RPBE ΔSCF on r2SCAN+rVV10 geometries gives a surface Ru atom (bonded to 9 Ru, and to C and W of the adsorbate; level with the adsorbate-free surface's top heavy atom; one of 2 alike) beside the adsorbed product of the step W(CO)5* → W(CO)4* + CO* (earlier: W(CO)6 dissociates at its bond to CO) on bare Ru(0001) surface (adsorbed at an areal density of 0.99/nm²) (remark: its lab check passed, but had no case like this; the product may have lower forms) a Ru 3d5/2 binding energy (referenced to the Fermi level, calibrated to one measured line) of 279.83 eV and an E_B(Ru 3d5/2) − E_B(substrate Ru 3d5/2) of -0.16 eV.